Simulation summary

Formula, Symmetry, Method, Minimum direct energy gap less the fundamental gap with the dielectric-dependent hybrid DD-r²SCANH [eV]
tetragonal silver tungsten sulfide, No. 121, DD-r2SCANH with spin-orbit coupling, 0.35
monoclinic Sr5SnBr6, No. 12, DD-r2SCANH with spin-orbit coupling, 0.00
rhombohedral LuSF, No. 166, DD-r2SCANH with spin-orbit coupling, 1.02
rhombohedral CaHgO2, No. 166, DD-r2SCANH with spin-orbit coupling, 0.45
monoclinic Na2Zn(PO4)(OH), No. 14, DD-r2SCANH with spin-orbit coupling, 0.02
monoclinic KScSi2O5(OH)2, No. 4, DD-r2SCANH, 0.06
zabuyelite (lithium carbonate), No. 15, DD-r2SCANH, 0.14
PbSnO2, Imma, DD-r2SCANH with spin-orbit coupling, 1.44
monoclinic sodium disulfate, No. 5, DD-r2SCANH, 0.21
tetragonal lithium calcium silicate, No. 121, DD-r2SCANH, 0.50
rhombohedral CaMg2TeO6, No. 146, DD-r2SCANH with spin-orbit coupling, 0.17
cubic potassium tetrahydroborate, No. 216, DD-r2SCANH, 0.27